DFT results

GGA-PBEsol gives orthorhombic CGeSi4 (#44) a density of states within about 0.2 eV of the Fermi level of 0.077 states/eV per atom.

PBE+D3(BJ) gives a nanosheet of monoclinic HfVSe2Te2 (#6) (2-layer slab) a density of states within about 0.2 eV of the Fermi level of 0.478 states/eV per atom, a spin polarisation near the Fermi level of 62.42 % and a largest spin moment on one atom of 1.449 μB.

PBE+D3 gives hexagonal Ba2Ag2PBi (#187) (remark: doubtful) a density of states within about 0.2 eV of the Fermi level of 0.090 states/eV per atom.

DFT-LDA gives a (001) slab of monoclinic MoP4 (molybdenum tetraphosphide) (#15) (5.5 Å thick film) a density of states within about 0.2 eV of the Fermi level of 0.375 states/eV per atom.

r²SCAN gives tetragonal Hf2Au (#139) a density of states within about 0.2 eV of the Fermi level of 0.308 states/eV per atom and a mean Fermi velocity of 5.510 10⁵ m/s.

GGA-PBE predicts that rhombohedral Ag2Cu2Al (#160) has a density of states within about 0.2 eV of the Fermi level of 0.289 states/eV per atom.

r²SCAN predicts that a sheet of 1T-NbSe2 (P-3m1) (3 layers) has a density of states within about 0.2 eV of the Fermi level of 0.536 states/eV per atom.

GGA-PBE predicts that a (10-10) slab of trigonal PdNiBi2 (#164) (7.4 Å thick film) has a density of states within about 0.2 eV of the Fermi level of 0.863 states/eV per atom.

PBE+D3(BJ) predicts that B2 MgLa has a density of states within about 0.2 eV of the Fermi level of 1.077 states/eV per atom and a mean Fermi velocity of 3.450 10⁵ m/s.

DFT-LDA gives tetragonal MoOS (#129) a density of states within about 0.2 eV of the Fermi level of 0.564 states/eV per atom.

GGA-PBEsol predicts that the (100) surface of PtPdSi (I-4m2) (6.1 Å film) (remark: doubtful) has a density of states within about 0.2 eV of the Fermi level of 0.229 states/eV per atom.

GGA-PBE gives a (110) slab of cubic Mg2ZnPd (#225) (6.9 Å thick film) a density of states within about 0.2 eV of the Fermi level of 0.426 states/eV per atom.

GGA-PBE gives a (11-20) slab of hexagonal AuCuSn2 (#187) (8.6 Å thick film) a density of states within about 0.2 eV of the Fermi level of 0.385 states/eV per atom.

GGA-PBEsol gives Nb2WMo2 (C2/m) a density of states within about 0.2 eV of the Fermi level of 0.533 states/eV per atom.

GGA-PBE predicts that a (010) film of CrAs (about 7 Å thick, with P for the outermost As) has a density of states within about 0.2 eV of the Fermi level of 0.718 states/eV per atom, a spin polarisation near the Fermi level of 43.55 % and a largest spin moment on one atom of 2.614 μB.

GGA-PBE gives a (100) slab of orthorhombic Sn (tin) (#74) (8.6 Å thick film) (remark: doubtful: the k-mesh, or the interpolation on it, may be too coarse) a density of states within about 0.2 eV of the Fermi level of 0.604 states/eV per atom.

r²SCAN predicts that the (001) surface of orthorhombic PtSi (Pnma) (12.0 Å film) has a density of states within about 0.2 eV of the Fermi level of 0.277 states/eV per atom.

GGA-PBE gives a (110) slab of CsCl-type iron rhodium (12.8 Å thick film) a density of states within about 0.2 eV of the Fermi level of 0.918 states/eV per atom, a spin polarisation near the Fermi level of -71.27 % and a largest spin moment on one atom of 3.223 μB.

r²SCAN predicts that a film, in (001) orientation, of Te (tellurium) (t ≈ 10 Å, outermost Te atoms replaced with S) (remark: doubtful) has a density of states within about 0.2 eV of the Fermi level of 0.995 states/eV per atom.

GGA-PBE gives the (0001) surface of Ni3S2 (R32) (4.7 Å film) a density of states within about 0.2 eV of the Fermi level of 1.272 states/eV per atom.

GGA-PBE predicts that IrCo (R-3m) (remark: not the ground state) has a density of states within about 0.2 eV of the Fermi level of 1.438 states/eV per atom, a mean Fermi velocity of 3.810 10⁵ m/s, a spin polarisation near the Fermi level of -12.84 % and a largest spin moment on one atom of 1.493 μB.

r²SCAN predicts that a (11-20) slab of trigonal PbGeSi4 (#156) (4.1 Å thick film) has a density of states within about 0.2 eV of the Fermi level of 0.514 states/eV per atom.

GGA-PBEsol predicts that the (100) surface of Hf2CN (C2/m) (4.9 Å film) has a density of states within about 0.2 eV of the Fermi level of 0.447 states/eV per atom.

DFT-LDA gives a film, in (010) orientation, of TiMo (film thickness ~9 Å, {110}-oriented with respect to the parent cubic axes, Cu in place of the outermost Ti) a density of states within about 0.2 eV of the Fermi level of 1.093 states/eV per atom.